* NbMo3S8 [P-6m2], neutral S vacancy (site 3 of 4), 36-atom cell: PBE+D3(BJ) average outward relaxation of the first-neighbor shell around the defect 0.010 Å, displacement d_max of the most displaced host atom 0.072 Å
* ordered In0.25Ga0.25Al0.5N [Pm], neutral aluminum antisite on the indium site (AlIn), 32-atom cell: PBEsol average outward relaxation of the first-neighbor shell around the defect -0.199 Å, displacement d_max of the most displaced host atom 0.210 Å
* alpha-cristobalite SiO2 [P41212], neutral Si vacancy, 24-atom cell: PBEsol average outward relaxation of the first-neighbor shell around the defect -0.212 Å, displacement d_max of the most displaced host atom 0.575 Å
* CaAl2Si2 [P-3m1], neutral Si vacancy, under +1% of biaxial strain in the (0001) plane, 30-atom cell: PBE average outward relaxation of the first-neighbor shell around the defect -0.069 Å, displacement d_max of the most displaced host atom 0.156 Å
* NbSiC2 [R3m], neutral Si vacancy, 28-atom cell: r2SCAN average outward relaxation of the first-neighbor shell around the defect 0.367 Å, displacement d_max of the most displaced host atom 0.411 Å
* A15 Nb3Os [Pm-3n], neutral Os vacancy, 32-atom cell: PBE average outward relaxation of the first-neighbor shell around the defect 0.035 Å, displacement d_max of the most displaced host atom 0.036 Å
* PtSeTe [P3m1], neutral Pt-on-Te antisite, 27-atom cell: rev-vdW-DF2 average outward relaxation of the first-neighbor shell around the defect -0.152 Å, displacement d_max of the most displaced host atom 0.365 Å
* NaSbTe2 [R-3m], neutral tellurium vacancy defect (VTe), 28-atom cell: PBEsol average outward relaxation of the first-neighbor shell around the defect -0.069 Å, displacement d_max of the most displaced host atom 0.315 Å
* CdZnTe2 [P3m1], neutral Te vacancy (site 3 of 6), 36-atom cell: PBEsol average outward relaxation of the first-neighbor shell around the defect -0.434 Å, displacement d_max of the most displaced host atom 0.720 Å
* ordered Sn0.25Si0.75C [P-43m], neutral carbon antisite on the silicon site (CSi), 32-atom cell: PBE average outward relaxation of the first-neighbor shell around the defect -0.225 Å, displacement d_max of the most displaced host atom 0.226 Å
* LiFeP [P4/nmm], neutral lithium vacancy defect (VLi), 24-atom cell: PBEsol average outward relaxation of the first-neighbor shell around the defect -0.006 Å, displacement d_max of the most displaced host atom 0.051 Å
* GeSi5N8 [Pm], neutral Ge-on-Si antisite (site 4 of 5), 28-atom cell: PBEsol average outward relaxation of the first-neighbor shell around the defect 0.076 Å, displacement d_max of the most displaced host atom 0.088 Å
* h-TiAl2, neutral titanium vacancy defect (VTi), 36-atom cell: PBE average outward relaxation of the first-neighbor shell around the defect -0.034 Å, displacement d_max of the most displaced host atom 0.119 Å
* Co3NiSi4 [R3], neutral Ni vacancy, 32-atom cell: PBE average outward relaxation of the first-neighbor shell around the defect -0.047 Å, displacement d_max of the most displaced host atom 0.103 Å
* Na2Re2AsP [P4mm], neutral Re vacancy, under +3% of biaxial strain in the (001) plane, 24-atom cell: PBE average outward relaxation of the first-neighbor shell around the defect -0.006 Å, displacement d_max of the most displaced host atom 0.192 Å
* MnGa4 [Im-3m], neutral gallium antisite on the manganese site (GaMn), 30-atom cell: PBE average outward relaxation of the first-neighbor shell around the defect 0.070 Å, displacement d_max of the most displaced host atom 0.074 Å